## Rb2KAlP2 [Ibam]
r2SCAN+rVV10 results
net magnetic moment μ: 0.00 μ_B/atom

## PHSF2 [P21/c]
r2SCAN+rVV10 results
net magnetic moment μ: 0.00 μ_B/atom

## MoFeB [Pnma]
r2SCAN results
net magnetic moment μ: 0.00 μ_B/atom

## BaLaAuS3 [Cmcm]
r2SCAN+rVV10 results
net magnetic moment μ: 0.00 μ_B/atom